Computed values

An H atom (neighbours In at 1.82 Å (which has 4 O), In at 1.95 Å (5 O); nearest O at 2.85 and 2.93 Å) at an O vacancy holding one H (charge +1; as H on metal; the missing O was bonded to 2 In and 1 Ga; nearest metals In at 2.1 Å, In at 2.2 Å, Ga at 2.9 Å, Zn at 3.8 Å and Zn at 4.1 Å) in low-density non-crystalline InGaZnO₄ (mass density 5.53 g/cm³) was studied in r2SCAN (remark: such values missed their lab check, which had only other elements; a learned potential made the glass), where its ²H quadrupole coupling constant C_Q equals 0.066 MHz and its EFG asymmetry parameter η equals 0.17.
vacancy-compensated Y-doped Pca2₁ HfO₂, Y on 6.25% of cation sites and vacancies on 1.56% of O sites ((111) film, -3% biaxial strain, Hf₃₀Y₂O₆₃ SQS cell, single domain, axis 1 = long axis, axis 3 ∥ P (fluorite reference)) was studied in PBEsol (remark: not checked against measurements), where its C11 equals 422 GPa, its C22 equals 401 GPa, its C33 equals 390 GPa, its C23 equals 143 GPa, its C13 equals 153 GPa and its C12 equals 188 GPa.